Computed values

ωB97M-V//PBE0-D3(BJ) predicts that the gas-phase reaction MoO2Cl2 → MoO2Cl + Cl has a molar enthalpy of reaction at 298 K of 401.9 kJ mol⁻¹.
PBE0-D3(BJ) predicts that the gas-phase reaction Al(Me-amd)I2 → Al(CH3)I2 + CH3NCNCH3 (Me-amd: N,N'-dimethylacetamidinate) (remark: not checked against measurements) has a molar enthalpy of reaction at 298 K of 285.2 kJ mol⁻¹ and a reaction entropy at 298 K and 1 bar of 203 J/(mol K).
ωB97M(2)//PBE0-D3(BJ) predicts that the gas-phase reaction Ca(OiPr)2 → CaH(OiPr) + Me2CO (remark: not checked against measurements) has a reaction enthalpy change, ΔH_rxn (298 K) of 211.1 kJ mol⁻¹.
rev-vdW-DF2//PBE0-D3(BJ) gives the gas-phase reaction SiH3Cl → SiH3 + Cl (remark: not checked against measurements) a molar enthalpy of reaction at 298 K of 442.8 kJ mol⁻¹.
r²SCAN-D4//PBE0-D3(BJ) predicts that the gas-phase reaction ZnEt2 + H2S → ZnEt(SH) + C2H6 (remark: not checked against measurements) has a reaction enthalpy change, ΔH_rxn (298 K) of -126.8 kJ mol⁻¹.
PBE0-D3(BJ) gives the gas-phase reaction CH3N(CH3)CHCH2 → HN(CH3)2 + C2H2 (remark: not checked against measurements) a molar enthalpy of reaction at 298 K of 191.4 kJ mol⁻¹ and a reaction entropy at 298 K and 1 bar of 146 J/(mol K).
r²SCAN-D4//PBE0-D3(BJ) gives the gas-phase reaction BMe2(NHEt) → BMe2(NH2) + C2H4 (remark: not checked against measurements) a reaction enthalpy change, ΔH_rxn (298 K) of 74.0 kJ mol⁻¹.
r²SCAN-D4//PBE0-D3(BJ) gives the gas-phase reaction SiH3(NMe2) + HF → SiH2F(NMe2) + H2 a reaction enthalpy change, ΔH_rxn (298 K) of -149.1 kJ mol⁻¹.
r²SCAN-D4//ωB97X-D3(BJ) predicts that the gas-phase ligand exchange Rh(acac)(cod) + Si2H6 → RhH(cod) + CH3C(O)CHC(CH3)OSiH2SiH3 (acac: acetylacetonate, cod: 1,5-cyclooctadiene) (remark: not checked against measurements) has an enthalpy change from reactants to products at 298 K of 160.3 kJ mol⁻¹.
CCSD(T)//PBE0-D3(BJ) predicts that the gas-phase reaction MoO3 → MoO2 + O (remark: not checked against measurements; a large T1 diagnostic) has a molar enthalpy of reaction at 298 K of 571.8 kJ mol⁻¹.
CCSD(T)//ωB97X-D3(BJ) gives the reaction of B(CH3)3 with HCl to form BCl(CH3)2 and CH4 in the gas phase an enthalpy change from reactants to products at 298 K of -97.4 kJ mol⁻¹.
ωB97M-V//ωB97X-D3(BJ) gives the gas-phase reaction Hf(N(CH3)2)3Cp + SiH3OH → Hf(N(CH3)2)3(OSiH3) + CpH (second reactant: a molecular model of a lone silanol, in its smallest model; surface modeled: silica) (remark: not checked against measurements) an enthalpy change from reactants to products at 298 K of -13.0 kJ mol⁻¹, a Gibbs free energy of reaction at 100 °C and 1 bar of -23.9 kJ mol⁻¹, a Gibbs free energy of reaction at 200 °C and 1 bar of -25.5 kJ mol⁻¹, a Gibbs free energy of reaction at 300 °C and 1 bar of -26.7 kJ mol⁻¹ and a Gibbs free energy of reaction at 400 °C and 1 bar of -27.6 kJ mol⁻¹.
rev-vdW-DF2//PBE0-D3(BJ) gives the gas-phase reaction SiI(CH3)3 → Si(CH2)(CH3)2 + HI (remark: not checked against measurements) a molar enthalpy of reaction at 298 K of 290.1 kJ mol⁻¹.
PW6B95-D3(BJ)//ωB97X-D3(BJ) gives the gas-phase ligand exchange Pt(CH3)2(cod) + Si2H6 → PtH(CH3)(cod) + CH3SiH2SiH3 (cod: 1,5-cyclooctadiene) (remark: not checked against measurements) an enthalpy change from reactants to products at 298 K of -34.0 kJ mol⁻¹.
ωB97M(2)//PBE0-D3(BJ) predicts that the gas-phase reaction InMe2(OiPr) → InHMe2 + Me2CO (remark: not checked against measurements) has a reaction enthalpy change, ΔH_rxn (298 K) of 96.1 kJ mol⁻¹.
ωB97M(2)//PBE0-D3(BJ) predicts that the gas-phase reaction MoO2Cl2 → MoOCl2 + O (remark: not checked against measurements) has a molar enthalpy of reaction at 298 K of 609.4 kJ mol⁻¹.